Computed values

compound & symmetry & case & theory & result \\
\hline
rhombohedral NaN$_{3}$ & - & +3% strain applied along the [0001] axis & r2SCAN meta-GGA & average transverse strain -1.102 % \\
In2AlNAs2 & I-4m2 & - & DFT (PBEsol) & cell volume per atom 21.7 Å³/atom \\